Simulation summary

OCH<sub>3</sub>-terminated α-cristobalite SiO<sub>2</sub>(101) (4.9 OCH<sub>3</sub>/nm²), C atom (in C6H6N; bonded to 2 C and N) of reacted aniline (split into C7H9N (with CH3 from the slab, with no bond to the surface) and H (on O)), at a coverage of 0.61/nm² | r²SCAN on r²SCAN+rVV10 geometries (remark: other products may be lower) | Bader charge of C (ground state): 0.43 e | Bader charge of C (with the core hole, counting its charge): -0.84 e | adsorbate's gain of Bader electrons with the core hole (which overstates the charge transfer): 0.17
clean amorphous Al<sub>2</sub>O<sub>3</sub>, C atom (bonded to 3 H and Al; one of 2 alike) of intact adsorbed AlMe3, at a coverage of 0.90/nm² | r²SCAN on r²SCAN+rVV10 geometries (remark: one small patch, and a learned potential made the glass; at best metastable, as a reacted form is lower) | Bader charge of C (ground state): -0.76 e | Bader charge of C (with the core hole, counting its charge): -1.37 e | adsorbate's gain of Bader electrons with the core hole (which overstates the charge transfer): 0.06 | range of the initial-state C 1s shifts over the like atoms (highest less lowest): 0.17 eV
4H-SiC, (Al<sub>Si</sub>–Cl<sub>C</sub>) defect complex, polytype 4H, defect charge 0, positions: Si (4-fold C coordination, 1.89-1.90 Å) and C (4-fold Si coordination, 1.88-1.90 Å) | DFT (r2SCAN) | Bader charge of C (one atom 4.0 Å from the defect's centre): -2.75 e | Bader charge of C (one atom 4.1 Å from the defect's centre, the lower in value of 2 sorts there): -2.81 e | Bader charge of C (one atom 4.1 Å from the defect's centre, the higher in value of 2 sorts there): -2.75 e
monoclinic HfO2 [P21/c], C on O's site next to La on Hf's site, charge -1, on the O site with 4 Hf at 2.14 to 2.25 Å, atom: C with 1 O at 1.58 Å, 3 Hf at 2.09 to 2.34 Å and 1 La at 2.45 Å, part of the defect | DFT (r2SCAN) | Bader charge of C (ground state): -1.04 e